{"formula": "α-cristobalite SiO2(101) with 4.9 single silanols per nm², after adding 2.5 HF per nm²", "case": "one impact of a neutral 50 eV Ar atom, incident along the normal, aimed at a point 0.1 Å from the highest Si atom, on a line that passes 0.65 Å from F 0.4 Å above the top and 0.10 Å from Si 1.1 Å below the top, slab at 0 K, depths below the host's highest atom, negative above it", "xc": "r2SCAN molecular dynamics", "remark": "one trajectory, not a mean", "depth of the projectile (at 26.1 fs) [Å]": -0.44, "depth of the projectile (at 35.7 fs) [Å]": 0.01, "depth of the projectile (at 63.4 fs) [Å]": -0.01, "depth of the projectile (at 105.4 fs) [Å]": -0.67, "depth of the projectile (at 153.4 fs) [Å]": -1.92, "depth of the projectile (at 186.4 fs) [Å]": -2.87}
{"formula": "initially clean buckled-dimer Si(100)-p(2×2) with 13.5 F atoms added per nm²", "case": "one impact of a neutral 25 eV Ar atom, incident along the normal, aimed at a point 0.1 Å from the highest atom, which is F, on a line that passes 0.10 Å from F 1.0 Å above the top and 1.01 Å from Si 0.2 Å below the top, slab at 0 K, depths below the host's highest atom, negative above it", "xc": "r2SCAN molecular dynamics", "remark": "the slab is thin for this impact; one trajectory, not a mean", "depth of the projectile (at 1.2 fs) [Å]": -4.20, "depth of the projectile (at 7.1 fs) [Å]": -3.55, "depth of the projectile (at 13.1 fs) [Å]": -2.90, "depth of the projectile (at 19.9 fs) [Å]": -2.27, "depth of the projectile (at 36.5 fs) [Å]": -1.63, "depth of the projectile (at 61.2 fs) [Å]": -1.03}
{"formula": "restructured bare β-Si3N4(0001) surface", "case": "one impact of a neutral 5 eV Cl atom, impinging along the normal, 0.1 Å from the highest Si atom, its line 0.10 Å from an Si 0.6 Å down from the top and 1.66 Å from an N at the top, 0 K slab, depth counted downward from the host's highest atom, negative above it", "xc": "r2SCAN molecular dynamics", "remark": "one trajectory, not a mean", "depth of the projectile (at 1.3 fs) [Å]": -3.18, "depth of the projectile (at 13 fs) [Å]": -2.55, "depth of the projectile (at 24.4 fs) [Å]": -1.92, "depth of the projectile (at 36 fs) [Å]": -1.30, "depth of the projectile (at 40.4 fs) [Å]": -1.14, "depth of the projectile (at 76.9 fs) [Å]": -1.45}